Simulation summary

crystal & system & functional & remark & energy change per molecule on reaction of the gas with the uncoated surface (negative if energy is released) [eV] & reaction energy per unit area relative to the uncoated surface and gas-phase molecules (negative = favorable) [eV/nm²] \\
\hline
bare Al(111) & ordered monolayer of the phosphonic acid C12H11O3P (R-PO(OH)2 → RPO3H* + ½ H2, R = biphenyl-4-yl), 4.15 molecules per nm², 2 per cell & rev-vdW-DF2 & not checked against measurements; a thicker slab binds a little more weakly; a proton has passed between the heads, so the equation gives their average form & -3.08 & -12.8 \\